Calculated properties

r2SCAN run on manganese (space group Cmcm) finished: Bader partial charge averaged over Mn sites = 0.00 e
r2SCAN run on Ag2SnF6 (space group P21/c) finished: elastic constant C11 = 28.3 GPa, elastic constant C12 = 20.2 GPa, elastic constant C13 = 14.8 GPa, elastic constant C22 = 26.0 GPa, elastic constant C23 = 16.7 GPa, elastic constant C33 = 20.8 GPa